First-principles data

## Sc4InS2 (No. 63), V(In)^0 center, 28-atom supercell, referenced to the pure elements
GGA-PBEsol results
remark: doubtful: it relaxed to a cell whose proportions differ from the given one's by over 8%
defect formation energy: 2.3 eV

## Lu4NiGa12 (No. 229), Hf(Lu) center, 1 of 8 replaced
GGA-PBEsol results
remark: doubtful
substitution energy: 0.9 eV

## V4WIr5 (No. 123)
PET-OMat-S (machine-learned potential) results
bulk modulus: 268 GPa

## GaSF, I(S) center in a sheet, 1 of 12 replaced
r²SCAN+D4 results
remark: doubtful
net spin moment of the cell: 0.000 μB
largest spin moment on one atom: 0.000 μB

## HfV2SnS8 (No. 6)
r²SCAN+D3(BJ) results
volume: 20 Å³ per atom

## In3AlN4 (Pmm2), Pb substituting for In (site 2 of 2), 1 in 12
HSE06 results
remark: doubtful
computed widest gap near the Fermi level: 0.833 eV

## KCdBiCl6 (P312)
MACE-MPA-0 (machine-learned potential) results
bulk modulus: 12 GPa

## AgGaTe2 (I-42d)
r²SCANh results
computed widest gap near the Fermi level: 1.246 eV
computed gap between filled and empty levels: 1.246 eV
expt.: band gap 1.32 eV (chalcopyrite, 300 K)